Crystal, Symmetry, Case, Method, Result
cubic BaTiO₃, -, +0.75% shear strain between [001] and [110], GGA-PBEsol, mean nearest-neighbour distance 2.156 Å; smallest first-neighbour distance of oxygen 1.992 Å; longest O bond length in the first coordination shell 1.992 Å
Co1 Fe1 O8 W2, P2, "+3% biaxial strain in the (001) plane, other dimensions held", GGA-PBE, mean nearest-neighbour distance 1.914 Å; smallest first-neighbour distance of cobalt 2.108 Å; longest Co bond length in the first coordination shell 2.269 Å